With r2SCAN, we obtain for SiC: 4H-SiC with 3 Si added and 2 C removed, structure bea9c8 an E − E_start of -2.06 eV.
Calculations on HfO2: polar orthorhombic HfO2 with 1 C, 1 Ti and 1 H added, and 1 Hf removed, in charge state +1, structure e29bd9 with PBEsol yield an E − E_start of 0.46 eV.
With r2SCAN, we obtain for Si: the Si(001) surface with 2 Br and 2 Si added, structure 284c95 an E − E_start of -2.18 eV.
With PBEsol, we obtain for GaN: GaN with 1 C, 1 Mg and 1 H added, and 1 Ga and 2 N removed, structure 17f559 an E − E_start of 0.63 eV.
Calculations on Al2O3: the α-Al2O3(0001) surface with 1 F, 1 O and 1 H added, structure 36c0da with PBEsol yield an E − E_start of 0.19 eV.
Calculations on MgO: MgO with 1 C, 1 O and 3 H added, and 1 Mg removed, in charge state +1, structure 702e6a with PBEsol yield an E − E_start of -0.32 eV.
Calculations on MoS2: monolayer MoS2 with 3 H added and 1 S removed, structure d3396c with PBEsol yield an E − E_start of -0.08 eV.
Calculations on Ge: germanium with 1 As added and 2 Ge removed, in charge state +1, structure 04aa50 with r2SCAN yield an E − E_start of -0.55 eV.
With PBEsol, we obtain for InP: InP with 1 Mg, 1 P and 1 Zn added, and 2 In removed, in charge state −1, structure 915a52 an E − E_start of -1.72 eV.
With r2SCAN, we obtain for ZrO2: monoclinic ZrO2 with 1 Nb added, and 2 O and 1 Zr removed, in charge state +2, structure 6c306d an E − E_start of -0.53 eV.
With PBEsol, we obtain for SiO2: α-quartz with 2 N and 1 O added, structure beb13a an E − E_start of -1.13 eV.
Calculations on the AlN supercell with 2 missing Al and an extra 1 B, 1 Sc and 1 H (q = −1, structure 49008d) with PBEsol yield an E − E_start of -1.75 eV.
With PBEsol, we obtain for Cu: the Cu(111) surface with 3 O added, structure c70007 an E − E_start of -0.38 eV.
Calculations on Ru: the Ru(0001) surface with 2 O and 1 H added, structure 2858a2 with r2SCAN yield an E − E_start of -0.46 eV.